## rutile HfO2 (space group P42/mnm), Nb on Hf's site
r²SCAN with HSE06 band edges results
unpaired-spin count for q = +1: 0.00
unpaired-spin count for q = 0: 1
unpaired-spin count for q = -1: 2
unpaired-spin count for q = -2: 3
unpaired-spin count for q = -3: 2